First-principles data

Formula; Space group; System; Theory; Barrier for electrons from CdTe by HSE06 [eV]; Barrier for holes from CdTe by HSE06 [eV]; Limiting barrier from CdTe by HSE06 [eV]
In2S3; R-3c; (01-12) surface, against: CdTe; band alignment (HSE06, as a correction to r²SCAN+rVV10); -1.10; 1.01; -1.10
half-Heusler TiPtSn; F-43m, #216; (110) surface plane, against: CdTe; band alignment (HSE06, as a correction to r²SCAN+rVV10); 0.61; -0.87; -0.87
wurtzite GaN; P63mc, #186; (10-10) surface plane, against: CdTe; band alignment (HSE06, as a correction to r²SCAN+rVV10); 0.99; 0.65; 0.65